According to PET-OMat-S (machine-learned potential), BaZrTe3 in P63/mmc has a volume of 35.1 Å3/atom. According to MACE-MPA-0 (machine-learned potential), WCoNiSi6 in P3m1 has a frequency of the lowest Γ-point optical mode (negative values denote imaginary frequencies) of 80.66 1/cm. According to PBE+D3(BJ), IrS2 in P-3m1 (remark: without LO-TO splitting) has a highest phonon wavenumber at q = 0 (without LO–TO splitting) of 358 1/cm. At the LDA level, NaCl-type CdTe shows a bulk modulus K of 66 GPa. Experiment gives CdTe (Fm-3m) a bulk modulus of 68.7 GPa (6-coordinate, high-pressure phase).